First-principles data

| Formula | Space group | System | Functional | Remark | Result |
|---|---|---|---|---|---|
| amorphous Al2O3 film on amorphous InGaZnO4 | - | In atom (bonded to 5 O at 2.11 to 2.47 Å and 1 N at 2.17 Å; bonded to the added N; 0.6 Å into the amorphous Al2O3 from the interface) at an O vacancy with added N (charge +4; spin moment 1 μB; 1.5 Å into the amorphous Al2O3 from the interface) in a stack | PBEsol ΔSCF on HSE06 geometries | atoms' shifts narrowly missed their lab check; one small model of the interface; includes a wider rearrangement of the stack; an unsure alignment; atoms move off their sites; the band offset between the layers probably has the wrong sign | initial-state In 3d CLS vs. the mean line of the defect-free a-InGaZnO4 interior 0.62 eV; final-state term in ΔE_B(In 3d), taking the interior mean of the defect-free amorphous InGaZnO4 as zero 0.03 eV |
| gas-phase dissociative ionization e⁻ + Hf(SiCl3)(NMe2)3 → Hf(NMe2)3 + SiCl3⁺ + 2 e⁻ | - | - | ωB97M-V//ωB97X-D3(BJ) | not checked against measurements | thermochemical reaction threshold ΔE(0 K) 11.42 eV |
| zinc-blende GaAs | F-43m | Si on As's site next to Si on Ga's site, charge 0, atom: Si with 1 Si at 2.34 Å and 3 Ga at 2.40 Å, part of the defect | r²SCAN ΔSCF | such values missed their lab check; one k-point can split like atoms by about 0.3 eV; the frozen core may make Si's shifts 10 to 20% too large | Si 2p core-level binding energy shift relative to substitutional Si on the Ga site in charge state +1 -2.39 eV; initial-state Si 2p binding-energy shift with respect to the Si_Ga defect with charge +1 -2.36 eV; core-hole screening contribution to the Si 2p binding-energy shift with respect to substitutional Si_Ga with charge +1 -0.03 eV |
| subsurface interstitial N under the Co/Si-terminated CoSi(100) surface | - | 1.3 N atoms/nm², most stable site 2.15 to 4.3 Å deep | rev-vdW-DF2 | - | maximum relaxation distance of any host atom 0.51 Å; host strain energy E_strain 1.53 eV |
| CH3OH* → CH3* + OH* on CH2CHCHCH2-precovered Ru(0001) (2.0 CH2CHCHCH2/nm²) | - | periodic surface cell of 1.02 square nanometres | rev-vdW-DF2 | this method missed its lab check on clean surfaces' barriers; a structure isn't fully relaxed; a lower path, on which other bonds change too, may exist | transition-state energy relative to the adsorbed reactant 1.37 eV; reverse barrier referenced to the products adsorbed separately 2.21 eV; transition-state energy referenced to the vapour-phase reactant 0.80 eV |
| IrCl3 + HN(CH3)2 → Ir(N(CH3)2)Cl2 + HCl (protonolysis, gas phase) | - | - | transition-state theory with Eckart tunneling on CCSD(T)//ωB97X-D3(BJ) | the same calculation in ωB97M-V missed its lab check on rates; needs a change of spin, so may be far slower; overstated, as the saddle lies below the reactants; the pair may be trapped as a complex; strong spin-orbit coupling is left out; its basis overbinds saddles with such heavy atoms, so the barrier is probably too low | log10 of the high-pressure rate constant k_∞ (cm³ molecule⁻¹ s⁻¹) on the triplet potential energy surface at T = 100 °C -11.0; log10 of the high-pressure rate constant k_∞ (cm³ molecule⁻¹ s⁻¹) on the triplet potential energy surface at T = 200 °C -11.8; log10 of the high-pressure rate constant k_∞ (cm³ molecule⁻¹ s⁻¹) on the triplet potential energy surface at T = 300 °C -12.2; log10 of the high-pressure rate constant k_∞ (cm³ molecule⁻¹ s⁻¹) on the triplet potential energy surface at T = 400 °C -12.4 |
| wurtzite gallium(III) nitride | P63mc | Si substituting for Ga neighboring Cd substituting for Ga (Si_Ga–Cd_Ga), charge 0, C1 symmetry, local vibrational mode: the 2nd highest of 10 found about its light atoms, mainly a stretch of N-Si | r²SCAN | the defect has a further local mode, which wasn't calculated; may lie within the host's longitudinal optical band | wave number within the harmonic approximation 783 cm-1; wavenumber ν̃ in the harmonic approximation (Si-30 replacing Si-28 on the defect's Si site) 779 cm-1; harmonic LVM frequency for ¹⁵N instead of ¹⁴N at one nitrogen located 1.78 Å from the defect silicon 767 cm-1 |
| N dangling bond plus added H (two Si back-bonds) near the Si3N4/Al0.25Ga0.75N polar-face interfaces | - | Al0.25Ga0.75N(0001) metal face/a-Si3N4 interface 1, 3.3 Å into the Si3N4 | r²SCAN | one site in one model; the defect moves or rebonds away from this site; a lower structure may be missing; not checked against measurements | E_b (>0 bound) vs. interstitial H at 5.7 Å in a-Si3N4, E_F at mid-gap of Al0.25Ga0.75N 1.31 eV; H binding energy (positive if bound) relative to interstitial H 5.7 Å into amorphous Si3N4, Fermi level at the CBM of Al0.25Ga0.75N -0.73 eV |
| initially bare amorphous HfO2, then modified (O replaced by 2 Cl: 2.5 per nm²) | - | recoil ejection of HfCl4 from the surface, kick along the outward normal to the group HfCl4 as a whole with ligands that it shared with its neighbours, which has 2 Hf-O and 4 Cl-Hf bonds to the surface and whose Hf lies 2.38 Å below the highest atom, 1.19 nm² cell at 0 K, one trajectory after a recoil of 12.88 eV | r²SCAN molecular dynamics | may be off, as the trajectory didn't conserve energy well; a learned potential made the glass | upward displacement of the HfCl4 after 287.03 fs 3.51 Å |
| gaseous SnH2(thf) | - | name: dihydrido(tetrahydrofuran)tin | binary-encounter-Bethe (BEB) theory on G0W0 levels//ωB97X-D3(BJ) | not checked against measurements | electron energy at which the ionization cross section peaks 66 eV |
| amorphous In-Ga-Zn oxide (In:Ga:Zn = 10:1:1) | - | O atom (bonded to 3 In; 3.01 Å from the defect) at interstitial H (charge +1; as a hydroxyl; nearest metals In at 2.6 Å, In at 2.6 Å, Zn at 2.7 Å, In at 2.8 Å and In at 3.3 Å) | LAK on r²SCAN geometries | such values missed their lab check; a learned potential made the glass | ¹⁷O quadrupolar coupling constant C_Q 4.67 MHz |
| surface reaction cyclo[CH(CH2CH3)CH2CH2CH2CH2](ads) → cyclo[C(CH2CH3)CH2CH2CH2CH2](ads) + H(ads) on RuAl(110) with mixed Al/Ru termination | - | - | harmonic transition-state theory on rev-vdW-DF2 | this method missed its lab check on barriers | base-10 logarithm of the forward reaction rate constant in s⁻¹ at 200 °C 3.7; base-10 logarithm of the forward reaction rate constant in s⁻¹ at 300 °C 5.3; base-10 logarithm of the forward reaction rate constant in s⁻¹ at 400 °C 6.4; 300 °C reverse rate constant per site at unit coverages, log10(k/s⁻¹) 6.5; log10 of the reactive sticking coefficient at 300 °C -3.2 |
| single Al adatom at a type-A step edge (square microfacet) of Os(0001) | - | - | transition-state theory on r²SCAN+rVV10 | this method missed its lab check on barriers | k_hop,down per path (T = 25 °C) 1.1e+10 s⁻¹; k_hop,down per path (T = 100 °C) 3.7e+10 s⁻¹; k_hop,down per path (T = 250 °C) 1.4e+11 s⁻¹ |
| baddeleyite (zirconium oxide) | - | O interstitial neighboring Ti substituting for Zr (O_i–Ti_Zr), charge +1, spin 1/2, about C1 symmetry, nucleus: Ti with 7 O at 1.87 to 2.35 Å, part of the defect, 2.98 Å from the atom with the most spin | r²SCAN on HSE06 geometries | - | integrated spin magnetization in the atom's Voronoi volume -0.007 electrons |
| aqueous reaction of OH⁻ and N(CH3)4⁺ with Si(NHSiH3)F2-NHSiH3 (a model cluster for Si3N4) that breaks the Si–N bond | - | 1 M pre-complexed etchant, +3 explicit H2O, associative route | ωB97M-V/SMD//B3LYP-D4 | this method missed its lab check; in ωB97M-V/SMD it lies below a neighboring minimum, so is no barrier from that side | free energy of the third transition state (Si-N bond breaking with hydrogen transfer) with respect to the isolated reactants at 25 °C -8.9 kJ/mol |
| low-cristobalite SiO2(101) carrying 4.9 single (Q³) SiOH groups per 100 Å² | - | reaction O-SiHMe2* + NH3 → O-SiMe2(NH2)* + H2 (co-reactant's ligand exchange; following O-H* + SiH2Me2 → O-SiHMe2* + H2; the grafted Si is bonded to one O of the surface), computational cell spanning 1.63 nm^2 | HSE06-D3(BJ)//r²SCAN+rVV10 | r2SCAN+rVV10 missed its lab check on barriers | activation energy from the adsorbed state 1.45 eV; E_TS relative to the separated reactants 0.71 eV; back-reaction barrier from the surface-bound products 1.63 eV |
| copper | Fm-3m | random distribution of S on the Cu sublattice, c = 2.9/100 per lattice site | PBEsol | - | r.m.s. atomic displacement √⟨u²⟩ relative to the lattice sites 0.04 Å; peak principal strain w.r.t. the perfect crystal of equal volume, any cell, error up to 2 percentage points 0.7 % |
| titanium trialuminide | I4/mmm | vacancy-assisted Y migration, substitutional on the Al site, paired with an Al vacancy, chemical potentials limited by the elemental phases or spontaneous vacancy formation, competing compounds neglected | PBEsol on r²SCAN geometries | the same calculation in r2SCAN missed its lab check; diffusion in real samples may be far faster | Ti-rich activation energy for diffusion via equilibrium vacancies 2.97 eV; Al-rich activation energy for diffusion via equilibrium vacancies 3.51 eV |
| one N2 molecule on unsupported monolayer 1H-WS2 with a double S vacancy spanning both faces at the shortest possible distance | - | - | r²SCAN+rVV10 | r2SCAN+rVV10 missed its lab check on the few such cases measured; the top is a crossing of two spin states, not a saddle; the spin crossing may be too high; the gas bonds to the opening on its way, and may stay there; the molecule splits and forms again on the way; the molecule can also react with the sheet | energy of the penetration transition state with respect to the free gas 1.06 eV; activation energy for permeation from the physisorbed state 1.21 eV |
| inward diffusion of B at the Ni/Si-terminated NiSi(010) surface | - | axes b < a < c, 1.7 B atoms/nm², from its most stable site up to 2.15 Å deep to that 2.15 to 4.3 Å deep | rev-vdW-DF2 | not checked against measurements; a host atom moved far off its site; metastable, as a structure with a displaced host atom lies over 1 eV lower; the saddle leads to a state with a displaced host atom; not the effective barrier, as the route passes a lower minimum that would trap the atom | saddle-point energy relative to the initial site, ZPE not included 0.56 eV |
| CH3CH2OH adsorbed on Mo(110) precovered with 2.3 (Cp) per nm² | - | 1.75 nm² cell | rev-vdW-DF2 | - | Bader charge on the adsorbate (net) -0.11 e; work function shift upon adsorption -0.05 eV; highest harmonic vibrational frequency of the adsorbate 3152 cm-1 |
| rock-salt lead(II) selenide | - | interstitial Zn atom (Zn_i), Δμ_i = 0 for all elements, relative to the elemental phases | HSE06 | a lower state may be missing; not checked against measurements | E_form (E_F at midgap) 0.42 eV; lowest-formation-energy charge state at midgap 2 e; defect formation energy at the valence band maximum (q = +2) -0.30 eV |
| 4H-SiC | P63mc | W on C's site, 4H polytype, hexagonal (h) C site, charge +2, W relaxed off the site, like an interstitial beside a vacancy, no free-carrier scattering, 1e20 defects/cm³ | HSE06 (partly with r²SCAN force constants) + T-matrix and Boltzmann transport | the same calculation in r2SCAN missed its lab check on dopants that give free carriers; the defect's scattering is probably a little low; from a small supercell, whose images affect the defect strongly | in-plane (⊥ c) lattice thermal conductivity at 300 K 88.3 W m-1 K-1; phonon thermal conductivity parallel to the c-axis at T = 300 K 85.0 W m-1 K-1 |
| zinc(II) selenide | F-43m | under uniaxial tension along [111], all other stress components relaxed | r²SCAN | - | volume change at 1% tensile strain 0.5 %; volume change at 2.5% tensile strain 1.4 %; volume change at 5% tensile strain 2.8 %; volume change at 7.5% tensile strain 4.3 %; volume change at 10% tensile strain 6.1 %; volume change at 12.5% tensile strain 8.1 % |